Computed values

bare monoclinic ZrO2(001), C atom (in C2H5O; bonded to 2 H, O and C) of reacted EtOH (split into C2H5O (on Zr) and H (on O)), coverage 0.93 per nm²; r²SCAN ΔSCF on r²SCAN+rVV10 geometries (remark: its lab check passed, but had no case like this; the surface is metastable, as it has a lower form; other products may be lower); C 1s BE (vs. E$_{vac}$ of the adsorbate-free surface, one-point calibration to experiment): 291.65 eV